Calculated properties

compound & space group & case & functional & shortest C-Ti distance [Å] & shortest C-Si distance [Å] & distance of C from the nearest ideal Si site (a vacated one) [Å] \\
\hline
TiSi & Pnma & C trapped at a vacancy of Si, C next to 7 Ti and 2 Si & DFT (r2SCAN) & 2.34 & 2.35 & 0.08 \\